Computed values

formula, case, method, remark, q_Bader(attacked C) [e], Bader charge of the double bond's other C [e], Bader effective charge of the O atom originating from the molecule [e], AIM charge on the hydrogen atom being transferred [e]
hydrogenated amorphous carbon (a-C:H) with 36% H (modelled as C96H54), "reaction C=C + H2O → C(OH)-CH of one molecule with one C=C bond, at one 1.34 Å bond picked as typical, with the attacked C bonded to 1 H and 2 C, and the double bond's other C to 3 C at angles of 117° and 126° to the bond, with the molecule beside it, before it reacts", r2SCAN+rVV10, the glass is a bond-switching model, -0.09, 0.02, -1.24, 0.61